Computed values

Calculations on hafnium zirconium sulfide (HfZr2S3) (#155) with GGA-PBE yield an excess enthalpy over a mechanical mixture of P-6m2 HfS and P-6m2 ZrS of 0.663 meV per atom.